Calculated properties

Formula; Space group; Theory; net magnetic moment μ [μB/atom]
orthorhombic GaGe2As; Pmn21; DFT (r2SCAN); 0.00
trigonal CaTiTeO6; P312; DFT (r2SCAN); 0.00
tetragonal Ba(O2)4; I4/m; DFT (r2SCAN); 0.00
rock-salt germanium monosulfide; Fm-3m; DFT (r2SCAN); 0.00
monoclinic antimony pentoxide; C2/c; hybrid DFT (HSE06); 0.00
NbTeSI2; P-1; r2SCAN+rVV10; 0.00
rhombohedral Sc5Hf3O9N3; R-3; hybrid DFT (HSE06); 0.00
trigonal YAgAsBr; P-3m1; r2SCAN+rVV10; 0.00
Nb7O8; Cmmm; DFT (r2SCAN); 0.00
tetragonal Cu5Au3Te; P4/nmm; DFT (r2SCAN); 0.00
MgIn2SiP4; Pc; r2SCAN+rVV10; 0.00
monoclinic Ta2SbSe2; P21/m; r2SCAN+D3; 0.00